Computed values

When a surface Mo atom (bonded to 10 Mo, and to C of the adsorbate; level with the adsorbate-free surface's top heavy atom) beside the adsorbed product of the step C5H5* → C5H4* + H* (earlier: Cp is adsorbed alone) on clean (110) surface of molybdenum (surface concentration Γ = 0.89 nm⁻²) is calculated with RPBE ΔSCF on r²SCAN+rVV10 geometries (remark: its lab check passed, but had no case like this; the product may have lower forms), the BE(Mo 3d5/2) relative to the Fermi edge with single-line experimental calibration is 227.65 eV and the Mo 3d5/2 chemical shift referenced to the substrate's own Mo 3d5/2 line is -0.25 eV.